## Ar$_{2}$LuInF$_{6}$ [Fm-3m]
HSE06 hybrid DFT results
calculated band gap: 7.8 eV

## Ta$_{4}$WC$_{3}$ [Cmcm], without spin polarization
r2SCAN meta-GGA results
calculated band gap: 0.0 eV

## LiV$_{2}$O$_{4}$ [Cm]
r2SCAN+U results
calculated band gap: 0.3 eV

## YPtGe [I4$_{1}$md]
r2SCAN meta-GGA results
calculated band gap: 0.0 eV

## BaAlBO$_{4}$ [P31c]
DD-r2SCANH with spin-orbit coupling results
calculated band gap: 7.8 eV

## NiFe$_{2}$O$_{4}$ [R3m]
r2SCAN meta-GGA results
calculated band gap: 0.3 eV

## CaLu2Ag2S5 [Cm]
HSE06 hybrid DFT results
calculated band gap: 2.5 eV

## CsTl(BF$_{4}$)$_{2}$ [I-4m2]
DFT (PBE) results
calculated band gap: 6.6 eV

## Cs$_{2}$Sr$_{9}$Te$_{9}$ [I4/mmm]
r2SCAN+rVV10 results
calculated band gap: 0.0 eV

## EuNiGa$_{4}$ [Cmcm]
r2SCAN meta-GGA results
calculated band gap: 0.0 eV

## MoSBr [F-43m]
r2SCAN+rVV10 results
calculated band gap: 1.1 eV

## Ta2Os3Ir3 [Cmmm]
DFT (PBE) results
calculated band gap: 0.0 eV